Crystal & Functional & Thermal ionization energy of the first trapped electron [eV] & Optical ionisation energy of the first captured electron [eV] & Effective correlation energy U_eff [eV] & Binding energy Eb [eV] \\
\hline
HfO2 containing an isolated tin atom at chemical potential Δμ(O) = −2 eV & HSE06 hybrid DFT & 0.812 & 2.05 & -0.352 & 0.000 \\